First-principles data

Compound; Symmetry; System; measured; Method; Remark; Surface energy γ [J/m^2]
InKSbH; R3m, rhombohedral; (11-20) surface, 9.1-Å-thick slab; -; r2SCAN+D3(BJ); -; 0.49
MnSrTeO6; P312, trigonal; (11-20) surface, 5.1-Å-thick slab; -; BEEF-vdW; doubtful: it includes the strain energy of another functional's geometry; 1.04
Pd (palladium); Fm-3m, cubic; (3 1 1) surface, 10.5-Å-thick slab; Pd (fcc, Fm-3m): mean surface energy = 2.1 J/m²; DFT (LDA); doubtful: it includes the strain energy of another functional's geometry; 2.21
Ni2GaSi; P4/mmm; (110) surface, 5.9 Å film; -; DFT-r2SCAN; -; 1.10
Ag3CsSe2; C2/m, monoclinic; (1 0 0) surface, 7.6-Å-thick slab; -; DFT-r2SCAN; -; 0.41
Ca5SrO6; C2/m, monoclinic; (0 1 0) surface, 15.4-Å-thick slab; -; rigid-ion Morse (force field); -; 1.49
MnFe4; R-3m; (0001) surface, 12.1 Å film; -; SevenNet-l3i5 (machine-learned potential); -; 2.42
Cu4Ni4Pd; I4/mmm, tetragonal; (0 0 1) surface, 7.1-Å-thick slab; -; optPBE-vdW; doubtful: it includes the strain energy of another functional's geometry; 1.85
Cu2GeSeTe2; Imm2, orthorhombic; (1 0 0) surface, 8.5-Å-thick slab; -; TM; doubtful: it includes the strain energy of another functional's geometry; 0.41
CrCuBaTe3; P21/m, monoclinic; (0 1 0) surface, 4.2-Å-thick slab; -; PBEsol+SOC; doubtful: it includes the strain energy of another functional's geometry; 0.37
InZr3C; C2/m, monoclinic; (1 0 0) surface, 9.7-Å-thick slab; -; DFT-HSE06; doubtful: it includes the strain energy of another functional's geometry; 1.80
MgTe; P42/mnm; (100) surface, 7.8 Å film; -; WC; doubtful: it includes the strain energy of another functional's geometry; 0.07
Bi2ZnSr6; P-62m, hexagonal; (10-10) surface, 7.6-Å-thick slab; -; DFT (LDA); doubtful: it includes the strain energy of another functional's geometry; 0.66
Co2YSi2; I4/mmm, tetragonal; (1 0 0) surface, 9.6-Å-thick slab; -; DFT-r2SCAN; -; 2.34
AuYO2; P63/mmc, hexagonal; (10-10) surface, 9.2-Å-thick slab; -; DFT (LDA); doubtful: it includes the strain energy of another functional's geometry; 0.98
Ga5NP3As; R3m; (11-20) surface, 3.8 Å film; -; PET-OMAD-S+D3(BJ) (machine-learned potential); -; 0.77
SnSc3O; P4/mbm, tetragonal; (1 0 0) surface, 9.2-Å-thick slab; -; r2SCAN+rVV10; -; 1.50
CuYBaSe3; P21/m, monoclinic; (0 1 0) surface, 6.1-Å-thick slab; -; PET-OMat-S (machine-learned potential); -; 0.64
InSrN; P4/nmm, tetragonal; (1 0 0) surface, 5.8-Å-thick slab; -; DFT-PBEsol; -; 0.96
AgPd3; Pm-3m, cubic; (1 1 1) surface, 6.8-Å-thick slab; -; rMS-RPBEl; doubtful: it includes the strain energy of another functional's geometry; 1.25
AuCu5; Cmmm; (100) surface, 9.2 Å film; -; DFT-PBEsol; -; 1.72
AgBa2; P-3m1, trigonal; (10-10) surface, 4.1-Å-thick slab; -; TM; doubtful: it includes the strain energy of another functional's geometry; 0.54
Ag2AsSe3; Imm2, orthorhombic; (0 1 0) surface, 12.0-Å-thick slab; -; DFT-HSE06; doubtful: it includes the strain energy of another functional's geometry; 0.17
In4MgSr5; P4/mmm, tetragonal; (1 1 0) surface, 11.4-Å-thick slab; -; DFT-r2SCAN; -; 0.57
NiEuGe3; I4mm, tetragonal; (1 0 0) surface, 6.4-Å-thick slab; -; DFT-HSE06; doubtful: it includes the strain energy of another functional's geometry; 0.87
CaBaSi; Pnma, orthorhombic; (0 1 0) surface, 5.0-Å-thick slab; -; rMS-RPBEl; doubtful: it includes the strain energy of another functional's geometry; 0.40
NiCoGe2; Pmn21, orthorhombic; (0 1 0) surface, 10.6-Å-thick slab; -; SevenNet-l3i5 (machine-learned potential); -; 1.54
Cs2KI3; P-3m1; (11-20) surface, 5.2 Å film; -; DFT-HSE06; -; 0.12
SnCu2Te3; Imm2, orthorhombic; (1 0 0) surface, 8.6-Å-thick slab; -; r2SCAN+SOC; doubtful: it includes the strain energy of another functional's geometry; 0.34
hexagonal Gd2O2S; P-3m1; (10-11) surface, 11.8 Å film; -; MACE-MPA-0 (machine-learned potential); -; 1.47
Ti4CP2N; P-3m1, trigonal; (11-20) surface, 4.7-Å-thick slab; -; DFT-PBEsol; -; 2.43
Ni2MoSi3; R3m, rhombohedral; (11-20) surface, 5.6-Å-thick slab; -; DFT-PBEsol; -; 2.06